Simulation summary

According to r2SCAN with HSE06 band edges, a tin dopant on a bismuth site (SnBi) in monoclinic Bi$_{2}$CaO$_{4}$ [C2/m] has a unpaired electrons (charge +1) of 0.00, a unpaired electrons (charge 0) of 1 and a unpaired electrons (charge -1) of 0.00.
According to r2SCAN with HSE06 band edges, the potassium vacancy (VK) in tetragonal SrK$_{2}$P$_{4}$O$_{12}$ [I$\bar{4}$] (remark: further charges may be stable) has a zero phonon line (electron capture at charge 0) of 5.61 eV, a relaxation energy (electron capture at charge 0) of 1.59 eV, a mean phonon energy (electron capture at charge 0) of 78 meV, a lower bound on the Huang Rhys factor (electron capture at charge 0) of 20.4, a classical barrier to nonradiative capture (electron capture at charge 0) of 2.54 eV and an emission peak if radiative (electron capture at charge 0) of 4.02 eV.
According to r2SCAN+rVV10 with HSE06 band edges, an interstitial hydrogen atom (H$_{i}$) in tetragonal ordered Mg$_{0.25}$Hg$_{0.5}$Cd$_{0.25}$Te [I$\bar{4}$2m] (growth conditions most conducive to defect formation) (remark: further charges may be stable) has a formation energy with Fermi level at valence band top (charge +1) of 0.95 eV and a formation energy with Fermi level at valence band top (charge -1) of 3.02 eV.
According to r2SCAN+rVV10, a configurationally random alloy of Hf$_{0.25}$Zr$_{0.75}$Se$_{3}$ [P2$_{1}$/m] has a mixing energy of 0.0 meV/atom, an interaction parameter of 0.000 eV per shared site, a density of 6.06 g/cm³ and a volume above Vegard's law of 0.1 %.